Calculated properties

At the PBE level, the (010) surface of oP10-iron tetraboride (7.9-Å-thick slab) shows a work function of 5.84 eV.